Calculated properties

trigonal ordered HfTa0.5Nb1.5N3 (No. 156), Ti substitutional on Hf (site 1 of 2), 1 in 8 by DFT-PBEsol → electronic DOS in a window of about ±0.4 eV centered on the Fermi energy 0.280 states/eV per atom
hexagonal Sc8Se (No. 189) by DFT (LDA) → electronic DOS in a window of about ±0.4 eV centered on the Fermi energy 1.273 states/eV per atom
tetragonal Ni6FeMn (No. 123), neutral Ni vacancy (next to 4 Fe and 8 Ni), 32-atom cell by DFT (r2SCAN) → electronic DOS in a window of about ±0.4 eV centered on the Fermi energy 0.539 states/eV per atom, spin polarization near the Fermi level -42.43 %, M_tot per cell 42.01 μ_B, maximum site-projected spin moment 3.610 μ_B
cubic Rh3Ir (No. 221) by DFT (r2SCAN) → electronic DOS in a window of about ±0.4 eV centered on the Fermi energy 1.216 states/eV per atom